Q: What does r²SCAN give for the neutral point defect S_i in Hf2 S4 Se2 Zr1 (space group P3m1) (relative to the pure elements, supercell of 36 atoms) (remark: doubtful: it includes the strain energy of another functional's geometry)?
A: The energy of formation is 1.46 eV.

Task: estimate the r²SCAN result for the neutral point defect Va_Mg in Mg1 Pt1 Te1 (space group F-43m) (relative to the pure elements, supercell of 24 atoms).
Answer: energy of formation 1.23 eV

Task: estimate the r²SCAN+D4 result for In2 S3(10-10) surface (space group R-3c) (3.8 Å slab).
Answer: surface formation energy 0.33 J/m^2

Task: estimate the r²SCAN result for the (101) surface of HfTi2Zn3 (space group P4/mmm) (12.0 Å film).
Answer: surface formation energy 2.13 J/m^2

Task: estimate the GGA-PBEsol result for Mg2 O3 Zn1 (space group P2/m).
Answer: B0 169 GPa

Task: estimate the HSE result for Mo substituting for Nb (site 1 of 5) in TiNb10 (space group C2/m) (1 in 30) (remark: doubtful: it includes the strain energy of another functional's geometry).
Answer: substitutional energy -0.29 eV

Q: What does r²SCAN give for Si substituting for Tl in KTlTe5 (space group Cm) (1 in 4)?
A: The unit-cell edge length a is 11.42 Å, the b-axis lattice constant is 9.007 Å, the unit-cell parameter c is 5.534 Å, the avg. dopant–NN distance (9 neighbors) is 3.629 Å and the ΔV/V (per-atom volumes) is -0.983 %.

Q: What does GGA-PBEsol give for the neutral point defect Va_Ag (site 1 of 2) in Ag2 Al1 Mn1 S4 (space group I-4) (32-atom supercell) (remark: doubtful: the average over energy may be far from the value at the Fermi level itself, and can even change the other way)?
A: The N(E) within ~0.4 eV of EF is 0.354 states/eV per atom.

Q: What does r²SCAN give for Au3 Cu1 In1(001) surface (space group P21/c) (16.6 Å slab)?
A: The surface formation energy is 0.93 J/m^2.

Q: What does r²SCAN+D3(BJ) give for Ta substituting for Ag in chalcopyrite AgInSe2 (space group I-42d) (1 in 8) (remark: doubtful: the moment doesn't fit the electron count, so bands are partly filled on this k-mesh)?
A: The net spin magnetic moment per cell is 0.815 Bohr magnetons and the maximum local spin moment is 0.635 Bohr magnetons.

Q: What does GGA-PBEsol give for In1 Zn1 Zr4(010) surface (space group C2/m) (7.8 Å slab)?
A: The work function is 3.61 eV.

Q: What does r²SCAN+rVV10 give for C54 TiGe2(010) surface (space group Fddd) (10.7 Å slab)?
A: The work function is 4.74 eV.